| Crystal | System | Functional | Remark | EIS − [E(neutral passivated site) + E(H2O, gas)] [eV] | Energy at the top of the reaction barrier, taking the isolated uncharged passivated site plus H2O in vacuum as zero [eV] | Energy of the final state with respect to the neutral passivated site alone and a free H2O molecule [eV] |
|---|---|---|---|---|---|---|
| a Si dangling bond (backed by three Si) near the interface of HfSiO4 on Si(001) | 0.5 Å into the Si from interface 2, the lower (001) face of Si against HfSiO4, total charge 0, reaction: Si-H + H2O → Si-OH + H2 | r²SCAN | one path at one site in one model; not checked against measurements | -0.14 | 1.15 | -0.59 |
| a Ga dangling bond (backed by two As and one O) near the interface of Al2O3 on cation-terminated In0.5Ga0.5As(001) | 0.5 Å into the In0.5Ga0.5As from interface 2, the lower cation-terminated (001) face of In0.5Ga0.5As against Al2O3, total charge 0, reaction: Ga-Cl + H2O → Ga-OH + HCl | RPBE | one path at one site in one model; not checked against measurements | 1.11 | 2.87 | 2.84 |
| a Si dangling bond (backed by two Si and one O) near the interface of Al2O3 on Si(001) | 0.6 Å into the Si from interface 2, the lower (001) face of Si against Al2O3, total charge 0, reaction: Si-H + H2O → Si-OH + H2 | r2SCAN+rVV10 | one path at one site in one model; not checked against measurements | -1.04 | 0.28 | -1.18 |